Computed values

DFT-LDA predicts that CaLaAgSe3 (P21/m, No. 11) has an average volume per atom of 24.5 Å3/atom.